FeIr2Ni (space group I-4m2)
functional: HSE06
density of states within about 0.2 eV of the Fermi energy: 0.406 states/eV per atom
DOS spin polarization near E_F: 36.84 %
largest atomic spin magnetic moment: 3.440 Bohr magnetons

V3CrAl2C2 (space group P3m1), (11-20) face, slab thickness = 4.3 Å
functional: PBEsol+DMFT
largest paramagnetic-state d-shell local moment at long times: 0.268 Bohr magnetons
largest instantaneous d-shell magnetic moment: 1.919 Bohr magnetons
quasiparticle mass renormalisation: 1.201

lithium hexachlorohafnate (space group R-3), freestanding sheet, 1L nanosheet
functional: r2SCAN+D3(BJ)
cleavage energy: 0.19 J m⁻²

Ca2AlGeAs (space group P-1), As-site P, 1 in every 6 substituted
functional: r2SCAN
substitutional energy: 0.03 eV

Hf2Se3Te (space group P3m1), neutral Se vacancy defect (site 4 of 6), supercell size: 36 atoms, reference: pure elements
functional: r2SCAN
remark: doubtful: it includes the strain energy of another functional's geometry
E_form: 4.08 eV

InSiS3 (space group P-31m)
functional: LDA
calculated band gap: 1.21 eV

Sr3GeSe4 (space group Pmn21), neutral Sr vacancy defect (site 2 of 2), supercell size: 32 atoms, reference: pure elements
functional: HSE06
E_form: 5.62 eV

V2Ni3 (space group Cmcm), (100) face, slab thickness = 12.6 Å
functional: r2SCAN
workfunction: 4.51 eV

Ca2PN3 (space group Cmce)
functional: HISS
calculated minimum vertical band gap: 4.608 eV

BaScP2O8 (space group P-3m1), P-site Si, 1 in every 6 substituted
functional: r2SCAN+SOC
remark: doubtful: it includes the strain energy of another functional's geometry
substitutional energy: 2.00 eV

Sn3S4Se2, neutral Se vacancy defect in a sheet, 27-atom supercell
functional: LDA
electron affinity (EA): 5.32 eV

In3SbSe2 (space group I4/mmm), neutral In antisite on the Se site, 30-atom supercell
functional: r2SCAN+SOC
density of states within about 0.4 eV of the Fermi energy: 0.272 states/eV per atom